A substitutional Zn dopant (Zn_Mn) in Mn in Fm-3m (substituted fraction x = 1/27) was studied in PBEsol, where its density of states within about 0.4 eV of the Fermi level equals 1.349 states/eV per atom.